First-principles data

With DFT-r2SCAN, we obtain for the Mo vacancy on Mo/Si-terminated A15 Mo3Si(211) (lowest-energy termination, no surface reconstruction) (remark: not checked against measurements; this ideal face wouldn't be stable in equilibrium) an effective formation energy at 300 °C relative to the stoichiometric bulk crystal of 0.56 eV.
With r²SCAN ΔSCF on r²SCAN+rVV10 geometries, we obtain for an N atom (in C9H24HfN3; bonded to 2 C and Hf, and to Si of the surface; N-C 1.50 to 1.51 Å, N-Hf 2.21 Å, N-surface Si 1.96 Å) of the adsorbed product of the step Hf(NEtMe)4 → Hf(NEtMe)3* + NEtMe* on β-Si3N4 (0001) surface without adsorbates (surface coverage 0.67 nm⁻²) (remark: not checked against measurements; the surface is metastable, as it has a lower form; the product may have lower forms) a N 1s binding energy shift vs. N bound to 2 C and Hf in gaseous TEMAH of 3.07 eV, a N 1s core-level shift in the initial-state approximation, referenced to N bonded to 2 C and one Hf in the free Hf(NEtMe)4 molecule of 4.10 eV and a N 1s BE shift due to core-hole screening, relative to N coordinated by 2 C and Hf in gas-phase TEMAH of -1.03 eV.
With r²SCAN+rVV10, we obtain for a free-standing (111) film of 5 cation layers cut from polar orthorhombic (Pca21) Hf0.5Zr0.5O2 (polar axis c, Hf and Zr in alternate planes, with 1 H2O taken up on each face per 45 Å² cell) (remark: not checked against measurements; includes the effect of the field from its faces' net charge) a slab energy in excess of the bulk crystal and free H2O at 0 K, divided by the total area of both surfaces of 1.055 J/m^2 and an energy with respect to the bulk monoclinic (P21/c) phase and isolated H2O at 0 K of 337.6 meV per cation.
Calculations on a Si atom (bonded to 4 O at 1.58 to 1.80 Å; 3.0 Å from the defect's centre; 3.8 Å into the amorphous SiO2 from the interface at the Si face (0001) of 4H-SiC) at an O vacancy (charge +2; 5.4 Å into the amorphous SiO2 from the interface at the Si face (0001) of 4H-SiC) in a stack of nitrided SiO2 film on the polar 4H-SiC surfaces with PBEsol ΔSCF on HSE06 geometries (remark: atoms' shifts narrowly missed their lab check; one small model of the interface; atoms move off their sites; a final state kept from drawing electrons into an empty level; the frozen core made Si's shifts 12% too large in test molecules) yield a Si 2p CLS vs. the same atom with the defect absent of 1.84 eV, a Si 2p chemical shift due to initial-state effects, relative to the same atom in the defect-free system of 2.05 eV and a final-state (screening) contribution to the Si 2p binding energy shift relative to the same atom in the defect-free structure of -0.21 eV.
With DFT-r2SCAN, we obtain for a Si vacancy with added H near the interface of HfO2/SiO2 on Si0.75Ge0.25(001) strained to Si (3.1 Å deep in Si0.75Ge0.25, from interface 1 at its top (001) face bordering SiO2) (remark: one site in one model; a metastable level in HSE06; the same calculation in HSE06 missed its lab check) a 0/-1 CTL relative to the Si0.75Ge0.25 VBM of 0.22 eV.
Calculations on the gas-phase dissociation nOctSH → CH3CH2CH2CH2CH2CH2CH2CH2 + SH (parent molecule: 1-octanethiol) with B2GP-PLYP-D3(BJ)//ωB97X-D3(BJ) (remark: not checked against measurements) yield a bond dissociation energy at 0 K of 3.06 eV.
Calculations on InAs (F-43m) with a substitutional silicon concentration of 1.1×10²¹ cm⁻³ (6.25% of the indium sublattice) (periodic impurity array (q = 0), undoped r2SCAN+rVV10 latt. params., w/o SOC) with LAK on r²SCAN geometries (remark: not checked against measurements) yield a rigid-band Fermi level above the CBM of the pristine host at the same electron density of 1.318 eV and a DOS at the Fermi level in the rigid-band approximation (undoped host, same electron density) of 5.4e+21 per eV per cm³.
Calculations on an O atom (bonded to 2 Ga and 2 Zn at 1.84 to 2.10 Å) in amorphous In-Ga-Zn oxide (In:Ga:Zn = 1:1:4) (defect-free, quenched sample 3) with DFT-r2SCAN (remark: such values missed their lab check; a learned potential made the glass) yield a C_Q (e²qQ/h) of ¹⁷O of 2.24 MHz and a quadrupolar asymmetry parameter η_Q of 0.88.
Calculations on the reaction Si-O + H2 → Si-H + H-O of one molecule with one Si-O bond in vitreous HfSiO4 (for one representative 1.61 Å Si–O bond, attacked Si coordinated by 4 O, leaving O by 2 Si, Si–O–Si angle 136°) with r²SCAN+rVV10 (remark: a learned potential made the glass; the highest of 2 saddles; the attacked bond doesn't fully break; a higher saddle may lie on the way) yield a zero-point correction to E_TS, with the free gas and the empty glass as reference of 0.12 eV.
With RPBE + a Boltzmann size-effect model, we obtain for HfNi2Si2 (space group I4/mmm) (single-crystalline, specularity parameter p = 0, average over crystal orientations) (remark: not checked against measurements; its bulk resistivity comes from a calculation that missed its lab check) a ρ(295 K) of a square wire, w = h = 5 nm of 35.4 μΩ-cm, a ρ(295 K) of a square wire, w = h = 10 nm of 24.6 μΩ-cm, a ρ(295 K) of a square wire, w = h = 20 nm of 19.2 μΩ-cm and a ρ(295 K) of a square wire, w = h = 50 nm of 16.1 μΩ-cm.
With HSE06 on r²SCAN geometries, we obtain for an O atom (bonded to 3 Zn; to 4 Zn without the defect; 2.96 Å from the defect) at interstitial H (charge -1; as H on metal; nearest metals Zn at 1.6 Å, Zn at 1.6 Å, Zn at 2.6 Å, Zn at 2.8 Å and Zn at 3.5 Å) in a-GaZnO (Ga:Zn = 1:2) (remark: such values missed their lab check; a learned potential made the glass; usually not the lowest form at this charge; includes a lasting rearrangement of the glass) a C_Q (e²qQ/h) of ¹⁷O of 4.69 MHz.
Calculations on the gas-phase reaction GeCl(NMe2)3 → Ge(NMe2)3 + Cl with PBE0-D3(BJ) yield a bond dissociation enthalpy (BDE) at 298 K of 404.0 kJ/mol and a reaction entropy at a temperature of 298 K and a pressure of 1 bar of 132 J/(mol K).
With PBEsol on r²SCAN+rVV10 geometries, we obtain for the Ruddlesden-Popper form of Sr5Ti4O13 (stress-free, space group Ccce, the ideal Ruddlesden-Popper cell's axes a ≤ b) (remark: not checked against measurements) a mean O Born charge Z* parallel to a of -3.16 e, an average Born effective charge of O along the b axis of -3.16 e and an average Born effective charge of O along the c axis of -2.99 e.
With DFT-HSE06, we obtain for substitutional Al_Ti in the TiN(001)-electrode/a-Al2O3/TiN(001)-electrode stack (at interface 1 in the electrode's terminating plane, bound to 5 N + 1 O, defect density 8.6×10¹³ per cm²) (remark: one site in one model; a hybrid's energy for a metal is a doubtful reference; not checked against measurements) a formation energy at the Fermi level of the electrode, with fcc Al and hcp Ti as reservoirs of 1.47 eV.
Calculations on the aqueous conversion of [Mg(C2H6O7P2)(H2O)4] (octahedral, singlet, ligand bound by 2 phosphoryl O, protonated at alcohol O and phosphoryl O ×2) to [Mg(C2H6O7P2)(H2O)5] (octahedral, singlet, ligand bound by 1 phosphoryl O, protonated at alcohol O and phosphoryl O ×2) (balanced by liquid water; ligand, in any protonation state: 1-hydroxyethane-1,1-diphosphonate) with r²SCAN-D4/SMD//B3LYP-D4 with no outer waters (remark: not checked against measurements) yield a standard-state Gibbs free energy change (25 °C) of -1.2 kJ/mol.
Calculations on the gas-phase dissociation Ta(NtBu)Br2 → TaBr2 + NtBu with B2GP-PLYP-D3(BJ)//ωB97X-D3(BJ) (remark: not checked against measurements; a ground state's spin is unsure) yield a bond dissociation energy at 0 K of 6.56 eV.